DFT results

According to r2SCAN+rVV10, a single nickel adatom at the B-type step edge, with its triangular microfacet, on zinc (0001) (remark: a lower site may have been missed; the adatom is metastable, as it's lower once it enters or rearranges the surface) has a distance to the closest Zn atom at the foot of the step of 2.24 angstrom, a Bader charge at the foot of the step of -0.27 e and an absolute Hirshfeld spin magnetic moment at the base of the step of 0.00 μB.